Compound, Space group, Functional, Mean distance from the Y site to its 4 nearest neighbours [Å]
Y2ZnSnN4, Pm, PBEsol, 2.279
YBiO2Te, P2_1/m, PBEsol, 2.229